First-principles data

| crystal | system | functional | remark | result |
|---|---|---|---|---|
| reaction Ir(acac)3* → Ir(acac)2* + acac* on Ir(111) precovered with 1.9 acac per nm² | 1.61 nm² cell, acac: acetylacetonate | harmonic transition-state theory on optB88-vdW//rev-vdW-DF2 | the same calculation in rev-vdW-DF2 missed its lab check on clean surfaces' barriers; the barrier may be too high, as the path starts above the reactants' lowest state; DFT didn't follow the whole path; may be too fast, as any rise to the separated fragments isn't counted | base-10 logarithm of the forward reaction rate constant in s⁻¹ at 200 °C -13.5; base-10 logarithm of the forward reaction rate constant in s⁻¹ at 300 °C -9.5; base-10 logarithm of the forward reaction rate constant in s⁻¹ at 400 °C -6.7; log10(s_r) at 300 °C, with s_r the reactive sticking coefficient without blocking by the layer -17.5 |
| the reaction RuO(acac)* → RuO* + acac* on Ru(10-15) | acac: acetylacetonate | harmonic transition-state theory on r²SCAN+rVV10//rev-vdW-DF2 | the same calculation in rev-vdW-DF2 missed its lab check on barriers | base-10 logarithm of the forward reaction rate constant in s⁻¹ at 200 °C 3.9; base-10 logarithm of the forward reaction rate constant in s⁻¹ at 300 °C 5.6; base-10 logarithm of the forward reaction rate constant in s⁻¹ at 400 °C 6.8; log10 of the reverse rate constant in s⁻¹ at 300 °C, per site at unit coverages 1.8 |
| cleavage of fluorine from surface-bound SiClF, with SiCl and F both staying adsorbed, on TaSi₂(101̄2) terminated by silicon | - | harmonic transition-state theory on RPBE//rev-vdW-DF2 | the surface itself rearranges | base-10 logarithm of the forward reaction rate constant in s⁻¹ at 200 °C 6.6; base-10 logarithm of the forward reaction rate constant in s⁻¹ at 300 °C 7.5; base-10 logarithm of the forward reaction rate constant in s⁻¹ at 400 °C 8.2; log10 of the reverse rate constant in s⁻¹ at 300 °C, per site at unit coverages 5.4 |
| reaction N2H4* → 2 NH2* on N-terminated ε-TaN(10-11) | - | harmonic transition-state theory on rev-vdW-DF2 | this method missed its lab check on barriers | base-10 logarithm of the forward reaction rate constant in s⁻¹ at 200 °C 11.1; base-10 logarithm of the forward reaction rate constant in s⁻¹ at 300 °C 11.5; base-10 logarithm of the forward reaction rate constant in s⁻¹ at 400 °C 11.8; log10 of the reverse rate constant in s⁻¹ at 300 °C, per site at unit coverages -22.3; log10 of the fraction of gas-phase collisions with the surface that lead to reaction at 300 °C 0.0 |
| reaction RhCp(CO)2* + H* → Rh(CO)2* + CpH* on Rh(111) | - | harmonic transition-state theory on optB88-vdW//rev-vdW-DF2 | the same calculation in rev-vdW-DF2 missed its lab check on barriers; the path may rise further; only an estimate, as no saddle converged | log₁₀(k_1/s⁻¹), forward step, per site with θ = 1 for each adsorbed reactant, T = 200 °C 8.5; log₁₀(k_1/s⁻¹), forward step, per site with θ = 1 for each adsorbed reactant, T = 300 °C 9.1; log₁₀(k_1/s⁻¹), forward step, per site with θ = 1 for each adsorbed reactant, T = 400 °C 9.6; log10 of the reverse rate constant in s⁻¹ at 300 °C, per site at unit coverages 9.7 |
| transfer of one nitrogen atom from adsorbed NHN to the Mo/N-terminated β-Mo₂N(001) surface to leave adsorbed NH | - | harmonic transition-state theory on r²SCAN+rVV10//rev-vdW-DF2 | the same calculation in rev-vdW-DF2 missed its lab check on barriers | base-10 logarithm of the forward reaction rate constant in s⁻¹ at 200 °C 2.3; base-10 logarithm of the forward reaction rate constant in s⁻¹ at 300 °C 4.3; base-10 logarithm of the forward reaction rate constant in s⁻¹ at 400 °C 5.7; log10 of the reverse rate constant in s⁻¹ at 300 °C, per site at unit coverages -8.1 |
| reaction Ni(iPr-amd)2* + H* → Ni(iPr-amd)* + HiPr-amd* on Ni-terminated δ-Ni2Si(100) (axes b < a < c) | HiPr-amd: N,N'-diisopropylacetamidine, iPr-amd: N,N'-diisopropylacetamidinate | harmonic transition-state theory on r²SCAN+rVV10//rev-vdW-DF2 | the same calculation in rev-vdW-DF2 missed its lab check on barriers; only an estimate, as no saddle converged | log₁₀(k_1/s⁻¹), forward step, per site with θ = 1 for each adsorbed reactant, T = 200 °C -0.6; log₁₀(k_1/s⁻¹), forward step, per site with θ = 1 for each adsorbed reactant, T = 300 °C 1.9; log₁₀(k_1/s⁻¹), forward step, per site with θ = 1 for each adsorbed reactant, T = 400 °C 3.7; log10 of the reverse rate constant in s⁻¹ at 300 °C, per site at unit coverages -13.2 |
| loss of one Cl atom from adsorbed MoCl₄ to the Mo(111) surface, leaving MoCl₃* and Cl* | - | harmonic transition-state theory on optB88-vdW//rev-vdW-DF2 | the same calculation in rev-vdW-DF2 missed its lab check on barriers; it probably has a faster way to split; the saddle is mainly another motion than the bond's breaking; further bonds break past the saddle | base-10 logarithm of the forward reaction rate constant in s⁻¹ at 200 °C 11.2; base-10 logarithm of the forward reaction rate constant in s⁻¹ at 300 °C 11.4; base-10 logarithm of the forward reaction rate constant in s⁻¹ at 400 °C 11.5; log10 of the reverse rate constant in s⁻¹ at 300 °C, per site at unit coverages -6.6; log10 of the fraction of gas-phase collisions with the surface that lead to reaction at 300 °C 0.0 |
| H transfer to the surface, AlH₃(N(CH₃)₃)* → AlH₂(N(CH₃)₃)* + H*, on Al/Ni-terminated NiAl(110) | - | harmonic transition-state theory on optB88-vdW//rev-vdW-DF2 | the same calculation in rev-vdW-DF2 missed its lab check on barriers | base-10 logarithm of the forward reaction rate constant in s⁻¹ at 200 °C 12.2; base-10 logarithm of the forward reaction rate constant in s⁻¹ at 300 °C 12.4; base-10 logarithm of the forward reaction rate constant in s⁻¹ at 400 °C 12.5; log10 of the reverse rate constant in s⁻¹ at 300 °C, per site at unit coverages 11.5; log10 of the fraction of gas-phase collisions with the surface that lead to reaction at 300 °C 0.0 |
| Cl atom transfer from adsorbed SiClOH to the Si-terminated (112) surface of tetragonal MoSi₂, leaving SiOH* | - | harmonic transition-state theory on RPBE//rev-vdW-DF2 | - | base-10 logarithm of the forward reaction rate constant in s⁻¹ at 200 °C 9.3; base-10 logarithm of the forward reaction rate constant in s⁻¹ at 300 °C 10.0; base-10 logarithm of the forward reaction rate constant in s⁻¹ at 400 °C 10.4 |
| Cl loss from cyclic CH(SiCl)CHCHCHCH* to cyclic CH(Si)CHCHCHCH* and adsorbed Cl on Si-terminated NiSi₂(111) | - | harmonic transition-state theory on rev-vdW-DF2 | this method missed its lab check on barriers | base-10 logarithm of the forward reaction rate constant in s⁻¹ at 200 °C 7.1; base-10 logarithm of the forward reaction rate constant in s⁻¹ at 300 °C 8.0; base-10 logarithm of the forward reaction rate constant in s⁻¹ at 400 °C 8.7; log10 of the reverse rate constant in s⁻¹ at 300 °C, per site at unit coverages 7.4 |
| rearrangement of Ti(NH₂)Cl* into Ti(HCl)(NH)* on the N/Ti termination of TiN(100) | - | harmonic transition-state theory on rev-vdW-DF2 | this method missed its lab check on barriers | base-10 logarithm of the forward reaction rate constant in s⁻¹ at 200 °C -17.2; base-10 logarithm of the forward reaction rate constant in s⁻¹ at 300 °C -11.6; base-10 logarithm of the forward reaction rate constant in s⁻¹ at 400 °C -7.7; log10(k_−1/s⁻¹), reverse step, T = 300 °C 12.0 |
| I loss from cyclic C(CH₂CH₃)(SiI₃)CHCHCHCH* to cyclic C(CH₂CH₃)(SiI₂)CHCHCHCH* and adsorbed I on Si-terminated CoSi₂(111) | - | harmonic transition-state theory on RPBE//rev-vdW-DF2 | the reactant is unbound in this method, so this means little | base-10 logarithm of the forward reaction rate constant in s⁻¹ at 200 °C 5.5; base-10 logarithm of the forward reaction rate constant in s⁻¹ at 300 °C 6.8; base-10 logarithm of the forward reaction rate constant in s⁻¹ at 400 °C 7.7 |
| loss of one F atom from adsorbed CF₃ to the Co(0001) surface, leaving CF₂* and F* | - | harmonic transition-state theory on optB88-vdW//rev-vdW-DF2 | the same calculation in rev-vdW-DF2 missed its lab check on barriers | base-10 logarithm of the forward reaction rate constant in s⁻¹ at 200 °C 11.0; base-10 logarithm of the forward reaction rate constant in s⁻¹ at 300 °C 11.4; base-10 logarithm of the forward reaction rate constant in s⁻¹ at 400 °C 11.6; log10 of the reverse rate constant in s⁻¹ at 300 °C, per site at unit coverages 5.4 |
| the reaction cyclo[CCHCHCHCHCH]* + O* → cyclo[CCHCHCCHCH]* + OH* on W(110) | - | harmonic transition-state theory on RPBE//rev-vdW-DF2 | - | log₁₀(k_1/s⁻¹), forward step, per site with θ = 1 for each adsorbed reactant, T = 200 °C -3.8; log₁₀(k_1/s⁻¹), forward step, per site with θ = 1 for each adsorbed reactant, T = 300 °C -0.9; log₁₀(k_1/s⁻¹), forward step, per site with θ = 1 for each adsorbed reactant, T = 400 °C 1.1; log10 of the reverse rate constant in s⁻¹ at 300 °C, per site at unit coverages 9.7 |
| AlH₃* → AlH₂* + H* step on the Al-terminated γ-TiAl(110) slab | - | harmonic transition-state theory on optB88-vdW//rev-vdW-DF2 | the same calculation in rev-vdW-DF2 missed its lab check on barriers | base-10 logarithm of the forward reaction rate constant in s⁻¹ at 200 °C 12.4; base-10 logarithm of the forward reaction rate constant in s⁻¹ at 300 °C 12.4; base-10 logarithm of the forward reaction rate constant in s⁻¹ at 400 °C 12.5; log10 of the reverse rate constant in s⁻¹ at 300 °C, per site at unit coverages 9.0; log10 of the fraction of gas-phase collisions with the surface that lead to reaction at 300 °C 0.0 |
| elementary step CH₂OH* + * → CH₂* + OH* on Si-terminated Mo₅Si₃(110) | - | harmonic transition-state theory on optB88-vdW//rev-vdW-DF2 | the same calculation in rev-vdW-DF2 missed its lab check on barriers | base-10 logarithm of the forward reaction rate constant in s⁻¹ at 200 °C 8.4; base-10 logarithm of the forward reaction rate constant in s⁻¹ at 300 °C 9.2; base-10 logarithm of the forward reaction rate constant in s⁻¹ at 400 °C 9.7; log10 of the reverse rate constant in s⁻¹ at 300 °C, per site at unit coverages -2.4 |
| Al(N(CH₃)₂)(Me-amd)(ads) → Al(N(CH₃)₂)(ads) + Me-amd(ads) on CoAl(110) (Al/Co termination) | Me-amd: N,N'-dimethylacetamidinate | harmonic transition-state theory on r²SCAN+rVV10//rev-vdW-DF2 | the same calculation in rev-vdW-DF2 missed its lab check on barriers; the slab's lower magnetic state isn't used | base-10 logarithm of the forward reaction rate constant in s⁻¹ at 200 °C 6.9; base-10 logarithm of the forward reaction rate constant in s⁻¹ at 300 °C 7.7; base-10 logarithm of the forward reaction rate constant in s⁻¹ at 400 °C 8.3; log10 of the reverse rate constant in s⁻¹ at 300 °C, per site at unit coverages 8.0 |
| elementary step CH₃Cl* → CH₃* + Cl* at the Al/Ir-terminated (110) surface of IrAl | - | harmonic transition-state theory on RPBE//rev-vdW-DF2 | the reactant is unbound in this method, so this means little | base-10 logarithm of the forward reaction rate constant in s⁻¹ at 200 °C 5.0; base-10 logarithm of the forward reaction rate constant in s⁻¹ at 300 °C 6.6; base-10 logarithm of the forward reaction rate constant in s⁻¹ at 400 °C 7.7 |
| reaction ScCpCl* → ScCl* + (Cp)* on Al/Sc-terminated Al3Sc(111) | - | harmonic transition-state theory on RPBE//rev-vdW-DF2 | DFT didn't follow the whole path | base-10 logarithm of the forward reaction rate constant in s⁻¹ at 200 °C -8.1; base-10 logarithm of the forward reaction rate constant in s⁻¹ at 300 °C -4.4; base-10 logarithm of the forward reaction rate constant in s⁻¹ at 400 °C -1.9; log10 of the reverse rate constant in s⁻¹ at 300 °C, per site at unit coverages 6.8 |
| reaction Nb(Cp)* → Nb* + (Cp)* on Si-terminated NbSi2(10-12) | - | harmonic transition-state theory on r²SCAN+rVV10//rev-vdW-DF2 | the same calculation in rev-vdW-DF2 missed its lab check on barriers; a much lower path may exist; DFT didn't follow the whole path | base-10 logarithm of the forward reaction rate constant in s⁻¹ at 200 °C -22.2; base-10 logarithm of the forward reaction rate constant in s⁻¹ at 300 °C -16.1; base-10 logarithm of the forward reaction rate constant in s⁻¹ at 400 °C -11.8 |
| cleavage of nitrogen from surface-bound CH₂N, with CH₂ and N both staying adsorbed, on RuAl(100) terminated by aluminum | - | harmonic transition-state theory on optB88-vdW//rev-vdW-DF2 | the same calculation in rev-vdW-DF2 missed its lab check on barriers | base-10 logarithm of the forward reaction rate constant in s⁻¹ at 200 °C -4.4; base-10 logarithm of the forward reaction rate constant in s⁻¹ at 300 °C -1.4; base-10 logarithm of the forward reaction rate constant in s⁻¹ at 400 °C 0.7; log10 of the reverse rate constant in s⁻¹ at 300 °C, per site at unit coverages -0.9 |
| surface decomposition of PH₃* to PH₂* + H* on the Al termination of θ-CuAl₂(001) | - | harmonic transition-state theory on optB88-vdW//rev-vdW-DF2 | the same calculation in rev-vdW-DF2 missed its lab check on barriers | base-10 logarithm of the forward reaction rate constant in s⁻¹ at 200 °C 7.2; base-10 logarithm of the forward reaction rate constant in s⁻¹ at 300 °C 8.1; base-10 logarithm of the forward reaction rate constant in s⁻¹ at 400 °C 8.7; log10 of the reverse rate constant in s⁻¹ at 300 °C, per site at unit coverages 4.0; log10 of the fraction of gas-phase collisions with the surface that lead to reaction at 300 °C -2.9 |
| elementary step CH₃N(CH₃)CH₂CH₂NCH₃* → CH₃NCH₂CHN(CH₃)CH₃* + H* at the Ni/Si-terminated (111) surface of NiSi | - | harmonic transition-state theory on optB88-vdW//rev-vdW-DF2 | the same calculation in rev-vdW-DF2 missed its lab check on barriers | base-10 logarithm of the forward reaction rate constant in s⁻¹ at 200 °C -0.7; base-10 logarithm of the forward reaction rate constant in s⁻¹ at 300 °C 1.6; base-10 logarithm of the forward reaction rate constant in s⁻¹ at 400 °C 3.3; log10 of the reverse rate constant in s⁻¹ at 300 °C, per site at unit coverages -2.6 |